Simulation summary

Crystal	System	Functional	Remark	Highest harmonic vibrational frequency of H [1/cm]	Bader charge on H [e]
oxygen vacancy containing a single hydrogen atom, amorphous InGaZnO₄, 270 K/ps cooling	charge +1, H coordinated to Ga at 1.53 Å, nearest-neighbour O of H at 2.58 Å	r²SCAN	a learned potential made the glass; this method's wavenumbers just missed their lab check	2061	-0.36
substitutional hydrogen on an oxygen site, H_O, in amorphous indium gallium zinc oxide (In:Ga:Zn = 10:1:1)	one H–Zn bond (1.65 Å) and one H–In bond (1.99 Å), first O neighbour of H at 2.65 Å, defect in the -1 charge state	r²SCAN	a learned potential made the glass; this method's wavenumbers just missed their lab check	1470	-0.48
an O vacancy holding one H in amorphous In-Ga-Zn oxide (In:Ga:Zn = 1:2:1)	charge +1, with H bonded to In at 1.81 Å, and 2.55 Å from the nearest O	r²SCAN	a learned potential made the glass; this method's wavenumbers just missed their lab check	1472	-0.44
interstitial H in amorphous In-Zn oxide (In:Zn = 1:5)	charge -1, with H bonded to Zn at 1.64 Å, Zn at 1.66 Å, and 2.38 Å from the nearest O	r²SCAN	a learned potential made the glass; this method's wavenumbers just missed their lab check	1584	-0.40